Task: estimate the r2SCAN meta-GGA result for lead on the carbon site in 4H-silicon carbide (P63mc) (polytype 4H, site C_h, charge state 0).
Answer: Pb off-centering distance d_off 0.02 Å